With LDA, we obtain for monoclinic Cd₃SO₆ (P2₁/m) an E_f of -1.34 eV/atom.
Calculations on orthorhombic CsPbCl₃ (cesium lead trichloride) (Amm2) with PBE+D3 yield an E_f of -1.73 eV/atom.
Calculations on a freestanding sheet of GeSb₂Se₄ with LDA yield an E_f of -0.17 eV/atom.
Calculations on Na2MnV3O8 (R3) with PBE (remark: not the ground state) yield an E_f of -2.09 eV/atom.